* Ir(CH2CHCH2)3* dissociation into Ir(CH2CHCH2)2* and CH2CHCH2* on Ir(211) with 7.7 preadsorbed CO per nm², 1.82 nm² of surface per periodic cell: rev-vdW-DF2 (remark: this method missed its lab check on clean surfaces' barriers; any barrier to entering the layer is left out) transition-state energy relative to the gas-phase reactant -2.13 eV